Simulation summary

[HISS] TaTiSi2 (Pmn21), on the lattice of ZrTiSi2: density of states within about 0.2 eV of the Fermi energy = 0.405 states/eV per atom
[OFR2] trigonal TaMoS3Te (P3m1, No. 156): density of states within about 0.2 eV of the Fermi energy = 0.359 states/eV per atom, spin polarization near E_F = -25.14 %, maximum local spin moment = 0.388 μB
[GFN1-xTB (tight binding)] orthorhombic Si2Ge3C (Imm2, No. 44), +0.75% shear, axes [010] and [100]: density of states within about 0.2 eV of the Fermi energy = 0.028 states/eV per atom, strain energy E_s = 0.113 meV atom⁻¹, stress in shear = 0.248 GPa
[BEEF-vdW] tetragonal TiPd5Si4 (P4/mmm, No. 123): density of states within about 0.2 eV of the Fermi energy = 0.583 states/eV per atom, spin polarization near E_F = 5.58 %, maximum local spin moment = 0.645 μB